DFT results

Task: estimate the SCAN result for ZrSi4C5 (space group P3m1).
Answer: volume per atom 11 A^3/atom

Task: estimate the PBEsol result for tetragonal Al1 Ni9 Sn2 (space group I4/mmm) (I4/mmm site ordering, fraction of unlike pairs = 67%).
Answer: volume per atom 12 A^3/atom

Q: What does r2SCAN+D3(BJ) give for rhombohedral Cl1 O1 Yb1 (space group R-3m) (-2% uniaxial deformation along [11-20]) (remark: 4f levels left out)?
A: The calculated energy band gap is 5.1 eV.

Task: estimate the PBEsol+D3 result for orthorhombic Pb1 S2 Se2 Zn3 (space group Cmm2).
Answer: hole effective mass (harmonic mean over directions) 0.713 m_0

Task: estimate the LDA result for hexagonal Al3 Co1 Ge2 Sc3 (space group P-62m).
Answer: average DOS within approximately ±0.2 eV of the Fermi level 0.341 states/eV per atom

Task: estimate the vdW-DF2 result for monoclinic Fe1 S5 Te1 V2 (space group Cm) (remark: doubtful: it includes the strain energy of another functional's geometry).
Answer: formation energy -0.6 eV/atom

Q: What does HSE06 give for BaLaMn2S5 (space group P4/mmm)?
A: The calculated energy band gap is 0.0 eV.

Task: estimate the SCAN result for trigonal Ag1 Li3 Lu4 Se8 (space group P-3m1) (remark: doubtful: it includes the strain energy of another functional's geometry).
Answer: formation energy -1.7 eV/atom